Simulation summary

crystal & case & functional & remark & stable charge state q for all Fermi levels in the 4H-SiC gap [e] \\
\hline
Br added to a threefold-coordinated Si atom (bonded to three C) near the interface of SiO$_{2}$ with the polar surfaces of 4H-SiC & in the 4H-SiC, 0.8 Å away from interface 1 with SiO$_{2}$, Si face (0001) & HISS & one site in one model; shallow levels aren't counted; a lower structure may be missing; its depth differs with its charge & 0.00 \\